Computed values

[r²SCAN] cubic SrTiO3 (space group Pm-3m), Ni on Sr's site (remark: this charge state isn't settled): closest nickel–oxygen distance, charge state 0 = 1.87 Å, nickel displacement from the lattice site in the 0 charge state = 1.51 Å